First-principles data

Formula	Symmetry	Theory	Remark	Bulk over shear modulus	Longitudinal sound speed [km/s]	Transverse sound speed [km/s]	Mean sound speed [km/s]	Debye temperature [K]	Minimum lattice thermal conductivity [W/(m K)]
La2CuAu3Al4	#115	DFT (r2SCAN)	metallic, and in good metals electrons carry most of the heat	2.67	4.22	2.11	2.37	258	0.63